(0 1 0)-oriented orthorhombic Cs$_{2}$AgNbS$_{4}$ surface (Fddd, No. 70), film 10.6 angstroms in thickness by DFT-r2SCAN => surface formation energy 0.24 J/m^2
CdZn3Te4 (R3m), (11-20) surface, 10.9 Å film by DFT-PBEsol => surface formation energy 0.29 J/m^2
(0 1 0)-oriented monoclinic Cd$_{3}$ZnSe$_{3}$Te surface (Cm, No. 8), film 10.7 angstroms in thickness by PET-OMat-S (machine-learned potential) => surface formation energy 0.18 J/m^2
Fe2CoNi4 (I4/mmm), (110) surface, 3.5 Å film by DFT-PBEsol => surface formation energy 2.70 J/m^2
(0 1 0)-oriented monoclinic Hf$_{3}$PTe$_{3}$ surface (P2$_{1}$/m, No. 11), film 9.6 angstroms in thickness by vdW-DF-cx (remark: doubtful: it includes the strain energy of another functional's geometry) => surface formation energy 1.23 J/m^2
(1 0 0)-oriented orthorhombic Ni$_{3}$Cu surface (Imm2, No. 44), film 4.9 angstroms in thickness by DFT-PBEsol => surface formation energy 2.56 J/m^2
(1 0 0)-oriented tetragonal In$_{4}$PAs$_{2}$Sb surface (I-42m, No. 121), film 9.2 angstroms in thickness by DFT-HSE06 (remark: doubtful: it includes the strain energy of another functional's geometry) => surface formation energy 0.98 J/m^2
Y2ScAg (P4/mmm), (110) surface, 4.9 Å film by DFT-PBEsol => surface formation energy 0.98 J/m^2
BaPd2Al (Pmmn), (100) surface, 4.3 Å film by MS-PBEl (remark: doubtful: it includes the strain energy of another functional's geometry) => surface formation energy 0.87 J/m^2
Sr2PtI (P21/m), (100) surface, 12.3 Å film by MACE-MPA-0 (machine-learned potential) => surface formation energy 0.23 J/m^2
(11-20)-oriented hexagonal NbAuAl surface (P-6m2, No. 187), film 6.6 angstroms in thickness by DFT-r2SCAN => surface formation energy 1.83 J/m^2
(0 1 0)-oriented monoclinic La$_{5}$Ag$_{4}$ surface (C2/m, No. 12), film 8.0 angstroms in thickness by DFT-PBEsol => surface formation energy 0.88 J/m^2
(0 1 0)-oriented orthorhombic La$_{2}$AlSi surface (Amm2, No. 38), film 9.0 angstroms in thickness by PET-OMAD-S (machine-learned potential) => surface formation energy 0.88 J/m^2
(1 0 0)-oriented K2NiF4-type dicalcium silicate surface (I4/mmm, No. 139), film 3.6 angstroms in thickness by DFT-HSE06 => surface formation energy 1.00 J/m^2
(11-20)-oriented Nb$_{2}$CuC MAX phase surface, film 7.8 angstroms in thickness by PET-OMat-S (machine-learned potential) => surface formation energy 2.12 J/m^2
BaSiSe3 (C2/m), (001) surface, 16.0 Å film by vdW-DF3-opt1 (remark: doubtful: it includes the strain energy of another functional's geometry) => surface formation energy 0.26 J/m^2
(1 0 0)-oriented monoclinic Sc$_{2}$Cr$_{2}$CSi$_{2}$ surface (C2/m, No. 12), film 4.2 angstroms in thickness by r2SCAN+SOC (remark: doubtful: it includes the strain energy of another functional's geometry) => surface formation energy 2.29 J/m^2
Mg2ZrIr3 (Cmmm), (010) surface, 13.4 Å film by BEEF-vdW => surface formation energy 2.16 J/m^2
(1 0 0)-oriented orthorhombic BiSb$_{3}$Te$_{6}$ surface (Imm2, No. 44), film 6.5 angstroms in thickness by DFT-r2SCAN => surface formation energy 0.20 J/m^2
(1 0 0)-oriented orthorhombic Hf$_{2}$IrSi$_{2}$ surface (Immm, No. 71), film 5.6 angstroms in thickness by DFT-r2SCAN => surface formation energy 2.57 J/m^2
(11-20)-oriented AlB2-type ScZn$_{2}$ surface, film 10.7 angstroms in thickness by DFT-PBEsol => surface formation energy 1.67 J/m^2
Mg2SeTe (R3m), (11-20) surface, 10.9 Å film by PET-OMat-S (machine-learned potential) => surface formation energy 0.33 J/m^2
(1 0 0)-oriented tetragonal Ti$_{3}$MoC$_{4}$ surface (I4/mmm, No. 139), film 4.3 angstroms in thickness by DFT-PBEsol => surface formation energy 1.89 J/m^2
(0 0 1)-oriented orthorhombic Ni$_{5}$Si surface (Pmmn, No. 59), film 9.8 angstroms in thickness by WC (remark: doubtful: it includes the strain energy of another functional's geometry) => surface formation energy 2.92 J/m^2